Computed values

| compound | symmetry | system | method | remark | result |
|---|---|---|---|---|---|
| MgIrSn2 | Cmcm, #63 | uniaxial strain ∥ [001]: +3% | GGA-PBEsol | - | density of states within about 0.2 eV of the Fermi level 0.290 states/eV per atom; energy relative to the unstrained cell 6.865 meV/atom; uniaxial stress, positive in tension 3.790 GPa |
| Ca2Ir4ZnGa3 | P-4m2 | - | optB88-vdW | - | density of states within about 0.2 eV of the Fermi level 0.339 states/eV per atom |
| MgCuSTe | P4/mmm | - | rVV10+SOC | - | density of states within about 0.2 eV of the Fermi level 0.428 states/eV per atom |
| TbRu2GeC | Cmcm, #63 | - | r²SCAN | - | density of states within about 0.2 eV of the Fermi level 0.498 states/eV per atom; spin polarisation near the Fermi level -3.90 %; largest spin moment on one atom 5.990 μB |
| Cd2SeTe | P4/nmm, #129 | - | rev-vdW-DF2 | - | density of states within about 0.2 eV of the Fermi level 0.360 states/eV per atom |
| Mo2TaSe2Te4 | P3m1, #156 | lattice fixed to that of Mo2VSe2Te4 | LDA | - | density of states within about 0.2 eV of the Fermi level 0.427 states/eV per atom |
| VReSe3Te | Pm, #6 | - | vdW-DF2 | - | density of states within about 0.2 eV of the Fermi level 0.428 states/eV per atom |
| D022 VAl3 | I4/mmm, #139 | biaxial ε_∥ = +2%, (110) plane | TPSS | - | density of states within about 0.2 eV of the Fermi level 0.246 states/eV per atom; mean Fermi velocity 1.976 10⁵ m/s; energy relative to the unstrained cell 11.29 meV/atom; mean in-plane stress, positive in tension 6.138 GPa |
| Ca2Au4GaGe3 | P-4m2, #115 | under 8 GPa | PBEsol+SOC | doubtful: the average over energy may be far from the value at the Fermi level itself, and can even change the other way | density of states within about 0.2 eV of the Fermi level 0.365 states/eV per atom |
| CoPd3Sn4 | P-3m1, #164 | lattice fixed to that of CoCu3Sn4 | GGA-PBEsol | - | density of states within about 0.2 eV of the Fermi level 0.457 states/eV per atom; shear modulus (Hill average) 49.52 GPa; Young's modulus (Hill average) 135.7 GPa; elastic constant C11 204.4 GPa; elastic constant C12 159.6 GPa; elastic constant C13 129.9 GPa |
| FeMn3Ni3 | R3m, #160 | lattice fixed to that of FePt3Ni3 | r²SCAN | - | density of states within about 0.2 eV of the Fermi level 0.866 states/eV per atom; spin polarisation near the Fermi level -56.89 %; largest spin moment on one atom 3.600 μB |
| HfTa4W5 | P4/mmm, #123 | - | MS-B86bl | - | density of states within about 0.2 eV of the Fermi level 0.887 states/eV per atom |
| Co2AlSi2 | P-3m1, #164 | biaxial ε_∥ = -3%, (0001) plane | WC | - | density of states within about 0.2 eV of the Fermi level 0.260 states/eV per atom |
| Mn2Fe2Pd3 | Imm2, #44 | sheared by +2.25% between the [100] and [010] axes | HSE | - | density of states within about 0.2 eV of the Fermi level 0.297 states/eV per atom; spin polarisation near the Fermi level -31.10 %; largest spin moment on one atom 3.874 μB |
| V3Al | P4/mmm, #123 | - | N12 | - | density of states within about 0.2 eV of the Fermi level 0.851 states/eV per atom; mean Fermi velocity 2.536 10⁵ m/s; shear modulus (Hill average) 57.29 GPa; Young's modulus (Hill average) 155.2 GPa; elastic constant C11 290.9 GPa; elastic constant C12 129.7 GPa |
| CrB | Cmcm, #63 | sheared by +3% between the [001] and [100] axes | GGA-PBEsol | - | density of states within about 0.2 eV of the Fermi level 0.664 states/eV per atom; mean Fermi velocity 3.411 10⁵ m/s; energy relative to the unstrained cell 6.817 meV/atom; shear stress 8.943 GPa |
| MgTaAg6 | P4/mmm, #123 | - | HSE | - | density of states within about 0.2 eV of the Fermi level 0.515 states/eV per atom |
| Y2NiPdSn | Imm2 | - | r²SCAN | - | density of states within about 0.2 eV of the Fermi level 0.545 states/eV per atom |
| MgCoIrSn | F-43m | +1.5% biaxial strain in the (110) plane | vdW-DF-cx | - | density of states within about 0.2 eV of the Fermi level 0.513 states/eV per atom; mean Fermi velocity 3.559 10⁵ m/s; spin polarisation near the Fermi level 32.15 %; largest spin moment on one atom 0.289 μB |
| ScCu4Sn | F-43m | - | HSE | - | density of states within about 0.2 eV of the Fermi level 0.556 states/eV per atom |
| TaCo | Immm, #71 | - | LDA (VWN) | - | density of states within about 0.2 eV of the Fermi level 0.874 states/eV per atom |
| VGeO4 | I-4, #82 | - | LDA | - | density of states within about 0.2 eV of the Fermi level 0.495 states/eV per atom; spin polarisation near the Fermi level 94.84 %; largest spin moment on one atom 0.847 μB |
| Zr2Cr2CN3 | Imm2, #44 | lattice fixed to that of Zr2Mo2CN3 | r2SCAN-L | - | density of states within about 0.2 eV of the Fermi level 0.492 states/eV per atom; spin polarisation near the Fermi level 29.49 %; largest spin moment on one atom 1.338 μB |
| Gd2CoAl4Si2 | I4/mmm, #139 | sheared by +3% between the [110] and [001] axes | GGA-PBEsol | - | density of states within about 0.2 eV of the Fermi level 0.375 states/eV per atom; spin polarisation near the Fermi level -27.16 %; largest spin moment on one atom 6.829 μB; energy relative to the unstrained cell 2.940 meV/atom; shear stress 1.767 GPa |